Calculated properties

Ca5Sb2Te2 (space group Cmce), at 300 K by r2SCAN+rVV10 -> frequency below which heat is carried in 100 nm grains (50%) 44 cm-1, frequency below which heat is carried in 100 nm grains (90%) 134 cm-1